Simulation summary

r2SCAN+D4 gives BaIn₂Te₄ (P4/nbm) a theoretical minimum direct energy gap of 1.255 eV.
rev-vdW-DF2 predicts that Hf₂PS₂ (C2/m) has a V/N of 20.2 Å³ per atom.
PET-MAD-S 1.6 (machine-learned potential) predicts that Cd2Hg2ZnSe5 (I-4m2) has a Hill shear modulus of 17.46 GPa, a VRH-averaged elastic modulus E of 46.86 GPa, a C11 of 75.59 GPa, a C12 of 27.83 GPa, a C13 of 43.17 GPa and a C33 of 66.43 GPa.
DFT (r2SCAN) gives MgTl₂SiSe₄ (I-42m) a direction-averaged hole mass m_h (harmonic mean) of 0.622 m_0.
DFT (r2SCAN) gives Ag4CuIn (P4/mmm) a V/N of 17.2 Å³ per atom.
PBEsol+DMFT gives a neutral Mn vacancy in Ba₃Mn₂WO₉ (P-3m1) (30-atom cell) a largest long-lived d-shell local moment in the paramagnetic state of 2.988 μ_B and a max. instantaneous d moment of 3.179 μ_B.
optPBE-vdW gives a (110) film of Mg2YAg (about 7 Å thick, with In for the outermost Mg) a vacuum work function of 3.95 eV.
rev-vdW-DF2 gives V5CrPd2 (P-4m2) (remark: doubtful) a mean density of states in a window of roughly ±0.4 eV centred on E_F of 1.349 states/eV per atom, a spin polarisation near the Fermi level of -3.51 %, a maximum local spin moment of 1.374 μ_B and a mixing energy relative to V₃Pd and Cr₃Pd in the Pm-3n structure of -2.338 meV per atom.
DFT (PBEsol) gives ordered IrIn₀.₅Ga₀.₅(1 1 0) (P4/mmm) (6.3 Å film) a theoretical electronic band gap of 0.00 eV.
DFT (PBEsol) predicts that the (110) surface of V2Sn (I4/mmm) (11.4 Å film) has a mean density of states in a window of roughly ±0.2 eV centred on E_F of 1.155 states/eV per atom.
hybrid DFT (HSE06) gives a neutral Rh vacancy in Mg₆RhPt (C2/m) (32-atom cell, from the pure elements) (remark: doubtful: it includes the strain energy of another functional's geometry) an E_form of 1.72 eV.
hybrid DFT (HSE06) predicts that SrAgBi(1 1 0) (F-43m) (5.0 Å film) (remark: doubtful: it includes the strain energy of another functional's geometry) has a specific surface energy of 0.54 J/m^2.
DFT (r2SCAN) gives ScSe (P6₃/mmc) a unit cell dimension a of 3.821 Å and a unit-cell parameter c of 12.90 Å.
HSEsol gives a (001)-oriented film of MgZrN₂ (about 11 Å thick ({11-20} on the underlying hexagonal axes), with Cd for the outermost Mg) a theoretical minimum direct energy gap of 2.414 eV.
DFT (PBEsol) gives a neutral Au interstitial in Au3In4 (C2/m) (28-atom cell) a mean density of states in a window of roughly ±0.4 eV centred on E_F of 0.337 states/eV per atom.
DFT (r2SCAN) gives Fe₃Co₃Pt₂Ni₂(1 1 0) (P4mm) (3.9 Å film) a specific surface energy of 2.30 J/m^2.
DFT (r2SCAN) predicts that Y replacing In in Bi2Te3-type In₂Te₃ (1 in 14) (remark: doubtful: the cells may differ in a second way, such as a distortion that only some of them made, so their differences needn't come from the stated change) has a mean density of states in a window of roughly ±0.4 eV centred on E_F of 0.157 states/eV per atom.
DFT (LDA) gives an isolated sheet of AlPSiS (P3m1) (2 layers) (remark: doubtful) an electron affinity χ of 5.34 eV.
DFT (PBEsol) gives L21 HoAu₂In(1 1 0) (9.8 Å film) a vacuum work function of 3.75 eV.
SG4 predicts that a neutral C interstitial in Pd₃Ni₅Ge₄ (Pm) (24-atom cell) has a mean density of states in a window of roughly ±0.4 eV centred on E_F of 0.481 states/eV per atom.
r2SCAN+D3(BJ)-ATM gives InGaSb2 (Pm) a theoretical highest occupied to lowest unoccupied eigenvalue gap of 0.034 eV.
hybrid DFT (HSE06) predicts that Ruddlesden–Popper Sr₃Ru₂O₇ (Ccce) has a maximum local spin moment of 1.302 μ_B.
DFT (PBEsol) gives TbIr₂B₂(0 1 0) (Fddd) (9.2 Å film) a specific surface energy of 2.11 J/m^2.
DFT (r2SCAN) predicts that the neutral Rh self-interstitial in LaRh₂P₂ (P3₂21) (30-atom cell, from the pure elements) has an E_form of 0.37 eV.